Formula & Case & Functional & Result \\
\hline
Ga-doped polar orthorhombic ZrO₂ (Pca2₁) with Ga on 6.25% of cation sites and charge-compensating vacancies on 1.56% of O sites & in-plane lattice fixed to the polar phase's (001) plane at +1% biaxial strain, most stable orientation of this phase, one Zr₃₀Ga₂O₆₃ special quasirandom structure & r2SCAN+rVV10 & effective coordination number of gallium 4.9; mean bond distance of Ga to its bonded neighbours 1.958 Å; effective coordination number of zirconium 6.5; mean bond distance of Zr to its bonded neighbours 2.141 Å; effective coordination number of oxygen 3.3; mean bond distance of O to its bonded neighbours 2.129 Å \\
wurtzite-type GaN with magnesium substituted on 16.7% and hafnium on 16.7% of the cation sites & (0001) thin film under 0% biaxial strain, one quasirandom Ga₃₂Mg₈Hf₈N₄₈ supercell & r2SCAN+rVV10 & effective coordination number of gallium 3.9; mean bond distance of Ga to its bonded neighbours 1.955 Å; effective coordination number of magnesium 4.0; mean bond distance of Mg to its bonded neighbours 2.063 Å; effective coordination number of hafnium 4.0; mean bond distance of Hf to its bonded neighbours 2.042 Å \\
Zn/Ge co-doped rocksalt GaN with 8.33% Zn and 8.33% Ge on the cation sites & zero pressure, one Ga₄₀Zn₄Ge₄N₄₈ SQS & r2SCAN+rVV10 & effective coordination number of gallium 5.9; mean bond distance of Ga to its bonded neighbours 2.104 Å; effective coordination number of germanium 6.0; mean bond distance of Ge to its bonded neighbours 2.033 Å; effective coordination number of zinc 6.0; mean bond distance of Zn to its bonded neighbours 2.185 Å \\